Computed values

BaNiIn(001) surface (C2/m), Ba-terminated, with In beneath / r²SCAN / tensile surface stress averaged over directions: 0.7 N/m
niobium tetrabromide (NbBr4) (C2/m), (20-1) surface, terminated by 3 Br, with Br beneath / r2SCAN+rVV10 / tensile surface stress averaged over directions: 0.0 N/m
Co3Al2Si(100) surface (P4/mmm), terminated by a half layer of Al2Si, with 3 Co beneath / r²SCAN / tensile surface stress averaged over directions: 2.8 N/m
Cs3Nb2Cl9 (P63/mmc), (0001) surface, ending in Cs over 3 Cl / r2SCAN+rVV10 / tensile surface stress averaged over directions: 0.1 N/m